Calculated properties

At the r2SCAN+rVV10 level, Sb_5/α-Al2O3(0001) (clean surface) (lowest heaped or upright form) shows a closest Sb···Sb contact within the cluster of 2.81 Å, a shortest distance to a surface O atom of 2.16 Å, a cluster net charge from Bader analysis of 0.05 e, a sum of the Hirshfeld spin moments of the cluster atoms of 0.9 Bohr magnetons and an adhesion energy relative to the free cluster frozen in its supported geometry (positive = bound) of 2.34 eV.

At the r2SCAN+rVV10 level, 6-atom Sb cluster on α-SiO2(101) (cristobalite) with a surface F density of 4.9 nm⁻² (lowest flat-lying form) (remark: the flat form isn't level) shows a closest Sb···Sb contact within the cluster of 2.67 Å, a shortest distance to a surface F atom of 3.46 Å, a cluster net charge from Bader analysis of 0.13 e, a sum of the Hirshfeld spin moments of the cluster atoms of 0.1 Bohr magnetons and an adhesion energy relative to the free cluster frozen in its supported geometry (positive = bound) of 0.64 eV.

At the r2SCAN+rVV10 level, Sb cluster with 4 atoms on a free-standing MoS2 single layer containing V_S at one in 16 top S sites (lowest flat-lying form) (remark: the flat form isn't level) shows a closest Sb···Sb contact within the cluster of 2.77 Å, a shortest distance to a surface S atom of 3.22 Å, a cluster net charge from Bader analysis of 0.31 e, a sum of the Hirshfeld spin moments of the cluster atoms of 0.0 Bohr magnetons and an adhesion energy relative to the free cluster frozen in its supported geometry (positive = bound) of 0.83 eV.

According to GGA-PBEsol, Sb_3/W2N(001), tetragonal β-Mo2N prototype, unterminated (lowest flat-lying form) (remark: the surface is metastable, as it has a lower form) has a closest Sb···Sb contact within the cluster of 2.79 Å, a shortest distance to a surface W atom of 2.78 Å, a cluster net charge from Bader analysis of -0.54 e, a sum of the Hirshfeld spin moments of the cluster atoms of 0.0 Bohr magnetons and an adhesion energy relative to the free cluster frozen in its supported geometry (positive = bound) of 9.60 eV.

According to r2SCAN+rVV10, a 3-atom Sb cluster on graphene (lowest heaped or upright form) has a closest Sb···Sb contact within the cluster of 2.70 Å, a shortest distance to a surface C atom of 3.70 Å, a cluster net charge from Bader analysis of 0.03 e, a sum of the Hirshfeld spin moments of the cluster atoms of 1.0 Bohr magnetons and an adhesion energy relative to the free cluster frozen in its supported geometry (positive = bound) of 0.36 eV.

At the r2SCAN+rVV10 level, a 5-atom Sb cluster on monolayer WSe2 (lowest flat-lying form) shows a closest Sb···Sb contact within the cluster of 2.67 Å, a shortest distance to a surface Se atom of 3.60 Å, a cluster net charge from Bader analysis of 0.09 e, a sum of the Hirshfeld spin moments of the cluster atoms of 0.9 Bohr magnetons and an adhesion energy relative to the free cluster frozen in its supported geometry (positive = bound) of 0.91 eV.

At the r2SCAN+rVV10 level, a 3-atom Sb cluster on bare TiN(100) (lowest flat-lying form) shows a closest Sb···Sb contact within the cluster of 2.79 Å, a shortest distance to a surface Ti atom of 2.91 Å, a cluster net charge from Bader analysis of -0.92 e, a sum of the Hirshfeld spin moments of the cluster atoms of 0.0 Bohr magnetons and an adhesion energy relative to the free cluster frozen in its supported geometry (positive = bound) of 3.40 eV.

According to r2SCAN+rVV10, Sb ad-cluster of 4 atoms on Ru(0001) (lowest heaped or upright form) has a closest Sb···Sb contact within the cluster of 2.89 Å, a shortest distance to a surface Ru atom of 2.56 Å, a cluster net charge from Bader analysis of 0.57 e, a sum of the Hirshfeld spin moments of the cluster atoms of 0.0 Bohr magnetons and an adhesion energy relative to the free cluster frozen in its supported geometry (positive = bound) of 7.88 eV.

At the GGA-PBEsol level, Sb ad-cluster of 6 atoms on Ti(0001) (lowest flat-lying form) (remark: the program warned about an electronic state; the slab's magnetism may be an artefact) shows a closest Sb···Sb contact within the cluster of 2.97 Å, a shortest distance to a surface Ti atom of 2.63 Å, a sum of the Hirshfeld spin moments of the cluster atoms of 0.0 Bohr magnetons and an adhesion energy relative to the free cluster frozen in its supported geometry (positive = bound) of 20.44 eV.

According to r2SCAN+rVV10, antimony cluster (n = 2) on a monolayer WS2 support (lowest flat-lying form) has a closest Sb···Sb contact within the cluster of 2.49 Å, a shortest distance to a surface S atom of 3.65 Å, a cluster net charge from Bader analysis of 0.07 e, a sum of the Hirshfeld spin moments of the cluster atoms of 0.0 Bohr magnetons and an adhesion energy relative to the free cluster frozen in its supported geometry (positive = bound) of 0.33 eV.